Simulation summary

When a neutral Si vacancy in ScNi2Si2 (space group I4/mmm) (Si-rich) is calculated with r2SCAN meta-GGA, the E_f is 2.86 eV.

When the (001) surface of CoInTiS3 (space group P21/m) (ending in S over TiS) is calculated with r2SCAN meta-GGA, the directionally averaged tensile surface stress is 0.7 N/m.

We ran r2SCAN+rVV10 with HSE06 band edges on Cs vacancy in CsErCdTe3 (space group Cmcm) (remark: 4f levels left out) and found that its (-/0) acceptor level above the valence band is 0.05 eV and its (-/0) acceptor level below the conduction band is 2.15 eV.

We ran r2SCAN meta-GGA on the (10-14) surface of TiNbC2 (space group R-3m) (ending in TiNbC2 over TiNbC2) and found that its outward relaxation of surface C atoms relative to the slab center is 0.03 angstrom, its outward relaxation of surface Ti atoms relative to the slab center is -0.11 angstrom and its outward relaxation of surface Nb atoms relative to the slab center is -0.10 angstrom.

When a statistically disordered mixed crystal of NiMn0.75Rh0.25F6 (space group R-3, No. 148) is calculated with HSE06 hybrid DFT, the calculated E_gap is 2.23 eV.

We ran r2SCAN with HSE06 band edges on antisite Ga on the Ca sublattice (Ga(Ca)) in Ca1 Ga4 O7 (space group C2/c, No. 15) (remark: further charges may be stable) and found that its number of unpaired electrons per defect of charge +1 is 0.00 and its number of unpaired electrons per defect of charge 0 is 1.

We ran r2SCAN+U on F5 Mo1 Zn1(001) (space group C2/c, No. 15) (terminated by half a layer of ZnF, with F beneath) and found that its site-projected magnetic moment of the outermost Mo atoms is 1.50 Bohr magnetons.

We ran r2SCAN meta-GGA on α-MnSe(100) (MnSe-terminated, with MnSe beneath) and found that its E_surf is 0.37 J/m².

When F on O's site in SrBi6O4(PO4)4 (space group P-1) (site 2i at 0.32 0.91 0.9, in the growth that favours it most) is calculated with r2SCAN with HSE06 band edges (remark: further charges may be stable), the defect formation energy at the valence band maximum (q = +1) is -2.42 eV, the defect formation energy at the valence band maximum (q = 0) is 1.40 eV and the defect formation energy at the valence band maximum (q = -1) is 5.15 eV.

We ran r2SCAN with HSE06 band edges on a Li dopant on a Cd site (Li(Cd)) in Cd1 Hg1 Mg2 S4 (space group I-42m, No. 121) (in the growth that favours it most) and found that its defect formation energy E^f for a mid-gap Fermi level is 0.41 eV.

When Mg1 O4 Zn1 Zr1(101) (space group Imma, No. 74) (terminated by half a layer of Mg, with Zn beneath, from the bulk band edges) is calculated with HSE06 hybrid DFT, the IP is 5.80 eV.

When B1 Bi1 Co2 O10 P2(011) (space group P21/m, No. 11) (O-terminated, with O, O and P beneath, from the bulk band edges) is calculated with HSE06 hybrid DFT, the EA is 4.07 eV.

When interstitial Ga in monoclinic Ga2S3 (space group Cc) is calculated with r2SCAN with HSE06 band edges (remark: further charges may be stable), the (3-/-) transition level above the valence band is 2.94 eV and the (3-/-) transition level below the conduction band is 0.00 eV.

When Tb vacancy in Rb2TbScTe4 (space group P2/m) is calculated with r2SCAN+rVV10 with HSE06 band edges (remark: further charges may be stable), the unpaired electron count excluding 4f shells at charge +1 is 0.00, the unpaired electron count excluding 4f shells at charge -2 is 1 and the unpaired electron count excluding 4f shells at charge -3 is 0.00.

When Si on Ge's site next to interstitial H in alpha-quartz GeO2 (space group P3121) is calculated with r2SCAN meta-GGA (remark: the host may rearrange around Si_Ge–H_i(-1); the host may rearrange around H_i(-1)), the binding energy of the complex (positive = bound) for Si(Ge)^{0} + H(i)^{-} ⇌ (Si(Ge)-H(i))^{-} is -0.01 eV.

We ran r2SCAN meta-GGA on the Ba-Li pair (Ba(Hf)–Li(i)) in monoclinic HfO2 and found that its binding energy of the complex (positive = bound) for Ba(Hf)^{2-} + Li(i)^{+} ⇌ (Ba(Hf)-Li(i))^{-} is 0.68 eV.

We ran r2SCAN with HSE06 band edges on Al on Ge's site in Cu2GeS3 (space group Imm2) (in the growth that favours it most) and found that its defect formation energy at the valence band maximum (q = 0) is 0.69 eV and its defect formation energy at the valence band maximum (q = -1) is 0.72 eV.

When an O dopant on an As site (O(As)) in cubic Mg3As2 (space group Ia-3, No. 206) (site 24d at 0.27 0 0.25, in the growth that favours it most) is calculated with r2SCAN with HSE06 band edges, the defect formation energy at the valence band maximum (q = +1) is 0.97 eV, the defect formation energy at the valence band maximum (q = 0) is 2.56 eV and the defect formation energy at the valence band maximum (q = -1) is 4.37 eV.

We ran r2SCAN+rVV10 on ordered Cd0.25Zn0.75Se(100) (space group Amm2, No. 38) (Zn2Se2-terminated, with CdZnSe2 beneath, from the bulk band edges) and found that its EA is 4.44 eV.

When β-SbO2(100) (space group C2/c, No. 15) (terminated by half a layer of Sb, with O beneath, from the bulk band edges) is calculated with HSE06 hybrid DFT, the EA is 3.02 eV.

We ran r2SCAN+rVV10 on Pd1 Te2 Y6 (space group Pnma, No. 62) and found that its formation enthalpy is -0.93 eV/atom.

When thortveitite-type Mg2As2O7(110) (terminated by 2 O, with Mg beneath) is calculated with r2SCAN meta-GGA, the directionally averaged tensile surface stress is 1.7 N/m.

When interstitial Mg diffusion in C (space group Fd-3m, No. 227) (diamond-cubic, q=+2) is calculated with HSE06 hybrid DFT, the E_m (3D) is 2.11 eV.

We ran HSE06 hybrid DFT on Cl on O's site in BiInO3 (space group Pna21) (site 4a at 0.17 0.16 0.23) and found that its (0/+) donor level above the valence band is 3.47 eV, its (0/+) donor level below the conduction band is 0.70 eV, its (-/0) acceptor level above the valence band is 3.50 eV and its (-/0) acceptor level below the conduction band is 0.68 eV.